When NaAcMo2O8 [I-4] is calculated with r2SCAN, the EFG tensor eigenvalue V_zz for Na is -0.33 ×10²¹ V/m², the asymmetry parameter of the electric field gradient at Na is 0.00, the Na NQCC (absolute value) is 0.819 MHz, the frequency of the uppermost Na NQR line is 0.409 MHz, the EFG tensor eigenvalue V_zz for Ac is -17.2 ×10²¹ V/m² and the asymmetry parameter of the electric field gradient at Ac is 0.00.
When Ba₂InPd₂ [C2/c] is calculated with r2SCAN, the EFG tensor eigenvalue V_zz for Ba is -10.3 ×10²¹ V/m², the asymmetry parameter of the electric field gradient at Ba is 0.88, the Ba NQCC (absolute value) is 58.6 MHz, the frequency of the uppermost Ba NQR line is 32.9 MHz, the EFG tensor eigenvalue V_zz for Pd is 11.0 ×10²¹ V/m² and the asymmetry parameter of the electric field gradient at Pd is 0.44.
We ran r2SCAN on As₄Fe₄HfTi₂ [Pm] and found that its EFG tensor eigenvalue V_zz for Hf is -9.26 ×10²¹ V/m², its asymmetry parameter of the electric field gradient at Hf is 0.81, its Hf NQCC (absolute value) is 754 MHz and its frequency of the uppermost Hf NQR line is 150 MHz.
We ran r2SCAN on HfZn₃Zr [Cmcm] and found that its EFG tensor eigenvalue V_zz for Hf is -22.2 ×10²¹ V/m², its asymmetry parameter of the electric field gradient at Hf is 0.31, its Hf NQCC (absolute value) is 1808 MHz, its frequency of the uppermost Hf NQR line is 384 MHz, its EFG tensor eigenvalue V_zz for Zr is -11.5 ×10²¹ V/m² and its asymmetry parameter of the electric field gradient at Zr is 0.16.
When TbNi4Au [F-43m] is calculated with r2SCAN, the EFG tensor eigenvalue V_zz for Tb is 0.00 ×10²¹ V/m², the EFG tensor eigenvalue V_zz for Ni is 0.22 ×10²¹ V/m², the asymmetry parameter of the electric field gradient at Ni is 0.00, the Ni NQCC (absolute value) is 0.880 MHz, the frequency of the uppermost Ni NQR line is 0.440 MHz and the EFG tensor eigenvalue V_zz for Au is 0.00 ×10²¹ V/m².
When Cu₁₀LaY [Pmmm] is calculated with r2SCAN, the EFG tensor eigenvalue V_zz for La is 10.9 ×10²¹ V/m², the asymmetry parameter of the electric field gradient at La is 0.13, the La NQCC (absolute value) is 54.5 MHz, the frequency of the uppermost La NQR line is 11.7 MHz, the EFG tensor eigenvalue V_zz for Y is 5.91 ×10²¹ V/m² and the asymmetry parameter of the electric field gradient at Y is 0.18.
We ran r2SCAN+rVV10 on C₁₀H₁₀N₄O₆Zn [P2₁/c] and found that its EFG tensor eigenvalue V_zz for Zn is -6.13 ×10²¹ V/m², its asymmetry parameter of the electric field gradient at Zn is 0.41, its Zn NQCC (absolute value) is 18.1 MHz and its frequency of the uppermost Zn NQR line is 5.26 MHz.
When Au₂NiZn₃Zr₃ [P6̄2m] is calculated with r2SCAN, the EFG tensor eigenvalue V_zz for Zr is 2.97 ×10²¹ V/m², the asymmetry parameter of the electric field gradient at Zr is 0.64, the Zr NQCC (absolute value) is 12.6 MHz, the frequency of the uppermost Zr NQR line is 3.54 MHz, the EFG tensor eigenvalue V_zz for Ni is 0.68 ×10²¹ V/m² and the asymmetry parameter of the electric field gradient at Ni is 0.00.
We ran r2SCAN+rVV10 on GaUCl6 [C2/m] and found that its EFG tensor eigenvalue V_zz for Ga is -1.15 ×10²¹ V/m², its asymmetry parameter of the electric field gradient at Ga is 0.10, its Ga NQCC (absolute value) is 4.76 MHz and its frequency of the uppermost Ga NQR line is 2.38 MHz.
We ran r2SCAN on ordered MgGa₁.₅Al₁.₅ [Pmmm] and found that its EFG tensor eigenvalue V_zz for Mg is 0.09 ×10²¹ V/m², its asymmetry parameter of the electric field gradient at Mg is 0.36, its Mg NQCC (absolute value) is 0.420 MHz and its frequency of the uppermost Mg NQR line is 0.123 MHz.
We ran r2SCAN on C₄CuK₃N₄ [R3c] and found that its EFG tensor eigenvalue V_zz for K is 1.36 ×10²¹ V/m², its asymmetry parameter of the electric field gradient at K is 0.82, its K NQCC (absolute value) is 1.98 MHz, its frequency of the uppermost K NQR line is 1.10 MHz, its EFG tensor eigenvalue V_zz for Cu is 0.48 ×10²¹ V/m² and its asymmetry parameter of the electric field gradient at Cu is 0.00.
When F₆NaPdRb [P312] is calculated with r2SCAN, the EFG tensor eigenvalue V_zz for Rb is -3.73 ×10²¹ V/m², the asymmetry parameter of the electric field gradient at Rb is 0.00, the Rb NQCC (absolute value) is 12.1 MHz, the frequency of the uppermost Rb NQR line is 6.03 MHz, the EFG tensor eigenvalue V_zz for Na is 0.83 ×10²¹ V/m² and the asymmetry parameter of the electric field gradient at Na is 0.00.
When La(CN2)F [Cmcm] is calculated with r2SCAN, the EFG tensor eigenvalue V_zz for La is 12.1 ×10²¹ V/m², the asymmetry parameter of the electric field gradient at La is 0.39, the La NQCC (absolute value) is 60.5 MHz, the frequency of the uppermost La NQR line is 12.8 MHz, the EFG tensor eigenvalue V_zz for C is -4.18 ×10²¹ V/m² and the asymmetry parameter of the electric field gradient at C is 0.02.
We ran r2SCAN+rVV10 on Cl₃CsIn₂ [Pmc2₁] and found that its EFG tensor eigenvalue V_zz for Cs is -3.49 ×10²¹ V/m², its asymmetry parameter of the electric field gradient at Cs is 0.26, its Cs NQCC (absolute value) is 0.289 MHz and its frequency of the uppermost Cs NQR line is 0.062 MHz.
We ran r2SCAN+rVV10 on Ca3BiP [Pnma] and found that its EFG tensor eigenvalue V_zz for Bi is -11.0 ×10²¹ V/m², its asymmetry parameter of the electric field gradient at Bi is 0.04, its Bi NQCC (absolute value) is 112 MHz, its frequency of the uppermost Bi NQR line is 18.7 MHz, its EFG tensor eigenvalue V_zz for P is -1.27 ×10²¹ V/m² and its asymmetry parameter of the electric field gradient at P is 0.88.
When CdIn2I2Cl2 [C2/m] is calculated with r2SCAN+rVV10, the EFG tensor eigenvalue V_zz for Cd is -1.97 ×10²¹ V/m², the asymmetry parameter of the electric field gradient at Cd is 0.28, the EFG tensor eigenvalue V_zz for In is -4.74 ×10²¹ V/m², the asymmetry parameter of the electric field gradient at In is 0.51, the In NQCC (absolute value) is 88.6 MHz and the frequency of the uppermost In NQR line is 14.4 MHz.
When Mg3Cu2 [R-3] is calculated with r2SCAN, the EFG tensor eigenvalue V_zz for Cu is -3.45 ×10²¹ V/m², the asymmetry parameter of the electric field gradient at Cu is 0.07, the Cu NQCC (absolute value) is 18.4 MHz and the frequency of the uppermost Cu NQR line is 9.19 MHz.
When Co10SnB3 [Fm-3m] is calculated with r2SCAN, the EFG tensor eigenvalue V_zz for Sn is 0.00 ×10²¹ V/m², the EFG tensor eigenvalue V_zz for B is 0.19 ×10²¹ V/m², the asymmetry parameter of the electric field gradient at B is 0.00, the B NQCC (absolute value) is 0.188 MHz and the frequency of the uppermost B NQR line is 0.094 MHz.
We ran r2SCAN+U on Ni₃O₁₆P₄V [Pm] and found that its EFG tensor eigenvalue V_zz for V is 6.95 ×10²¹ V/m², its asymmetry parameter of the electric field gradient at V is 0.80, its V NQCC (absolute value) is 8.74 MHz and its frequency of the uppermost V NQR line is 1.75 MHz.
We ran r2SCAN+U on Cl₅InU [C2/c] and found that its EFG tensor eigenvalue V_zz for In is 2.04 ×10²¹ V/m², its asymmetry parameter of the electric field gradient at In is 0.01, its In NQCC (absolute value) is 38.1 MHz and its frequency of the uppermost In NQR line is 6.34 MHz.
When CsMnS₃U [Cmcm] is calculated with r2SCAN+rVV10, the EFG tensor eigenvalue V_zz for Cs is 7.04 ×10²¹ V/m², the asymmetry parameter of the electric field gradient at Cs is 0.35, the Cs NQCC (absolute value) is 0.584 MHz, the frequency of the uppermost Cs NQR line is 0.123 MHz, the EFG tensor eigenvalue V_zz for Mn is -5.09 ×10²¹ V/m² and the asymmetry parameter of the electric field gradient at Mn is 0.22.
We ran r2SCAN+rVV10 on C₄H₅F₂NO₂ [P2₁/c] and found that its EFG tensor eigenvalue V_zz for N is -8.82 ×10²¹ V/m², its asymmetry parameter of the electric field gradient at N is 0.38, its N NQCC (absolute value) is 4.36 MHz and its frequency of the uppermost N NQR line is 3.69 MHz.
We ran r2SCAN+rVV10 on Ag₃Br₂Cl₆Tl [C2/m] and found that its EFG tensor eigenvalue V_zz for Tl is -28.6 ×10²¹ V/m², its asymmetry parameter of the electric field gradient at Tl is 0.16, its EFG tensor eigenvalue V_zz for Br is -36.6 ×10²¹ V/m², its asymmetry parameter of the electric field gradient at Br is 0.51, its Br NQCC (absolute value) is 273 MHz and its frequency of the uppermost Br NQR line is 142 MHz.
When IO₆SrTl [P312] is calculated with r2SCAN, the EFG tensor eigenvalue V_zz for Tl is 19.0 ×10²¹ V/m², the asymmetry parameter of the electric field gradient at Tl is 0.00, the EFG tensor eigenvalue V_zz for Sr is -2.45 ×10²¹ V/m², the asymmetry parameter of the electric field gradient at Sr is 0.00, the Sr NQCC (absolute value) is 18.0 MHz and the frequency of the uppermost Sr NQR line is 3.01 MHz.
When AgAl₅Se₈ [P4̄2m] is calculated with r2SCAN+rVV10, the EFG tensor eigenvalue V_zz for Ag is -4.34 ×10²¹ V/m² and the asymmetry parameter of the electric field gradient at Ag is 0.00.
We ran r2SCAN+rVV10 on C₈H₆Cl₃NO [Pc] and found that its EFG tensor eigenvalue V_zz for O is -15.2 ×10²¹ V/m², its asymmetry parameter of the electric field gradient at O is 0.23, its O NQCC (absolute value) is 9.41 MHz, its frequency of the uppermost O NQR line is 2.79 MHz, its EFG tensor eigenvalue V_zz for N is -7.48 ×10²¹ V/m² and its asymmetry parameter of the electric field gradient at N is 0.41.
We ran r2SCAN on ErPdIn [P-62m] and found that its EFG tensor eigenvalue V_zz for In is -6.11 ×10²¹ V/m², its asymmetry parameter of the electric field gradient at In is 0.58, its In NQCC (absolute value) is 114 MHz and its frequency of the uppermost In NQR line is 18.5 MHz.
We ran r2SCAN on CLaO [C2/m] and found that its EFG tensor eigenvalue V_zz for La is 4.38 ×10²¹ V/m², its asymmetry parameter of the electric field gradient at La is 0.17, its La NQCC (absolute value) is 21.8 MHz, its frequency of the uppermost La NQR line is 4.66 MHz, its EFG tensor eigenvalue V_zz for C is -6.56 ×10²¹ V/m² and its asymmetry parameter of the electric field gradient at C is 0.01.
We ran r2SCAN on Sr2Ir3AgSb4 [P-4m2] and found that its EFG tensor eigenvalue V_zz for Sr is -1.55 ×10²¹ V/m², its asymmetry parameter of the electric field gradient at Sr is 0.31, its Sr NQCC (absolute value) is 11.4 MHz, its frequency of the uppermost Sr NQR line is 1.89 MHz, its EFG tensor eigenvalue V_zz for Ag is 2.18 ×10²¹ V/m² and its asymmetry parameter of the electric field gradient at Ag is 0.00.
When Cl₉CsMn₃Rb₂ [R3̄m] is calculated with r2SCAN+U+rVV10, the EFG tensor eigenvalue V_zz for Cs is 1.79 ×10²¹ V/m², the asymmetry parameter of the electric field gradient at Cs is 0.00, the Cs NQCC (absolute value) is 0.149 MHz, the frequency of the uppermost Cs NQR line is 0.032 MHz, the EFG tensor eigenvalue V_zz for Rb is 1.03 ×10²¹ V/m² and the asymmetry parameter of the electric field gradient at Rb is 0.00.
When Pd₄Sc₁₁Zn₉ [Cmmm] is calculated with r2SCAN, the EFG tensor eigenvalue V_zz for Pd is 8.23 ×10²¹ V/m², the asymmetry parameter of the electric field gradient at Pd is 0.37, the Pd NQCC (absolute value) is 131 MHz and the frequency of the uppermost Pd NQR line is 38.4 MHz.
When C₁₅H₈F₃NO₂ [Cc] is calculated with r2SCAN+rVV10, the EFG tensor eigenvalue V_zz for N is -7.61 ×10²¹ V/m², the asymmetry parameter of the electric field gradient at N is 0.19, the N NQCC (absolute value) is 3.76 MHz and the frequency of the uppermost N NQR line is 3.00 MHz.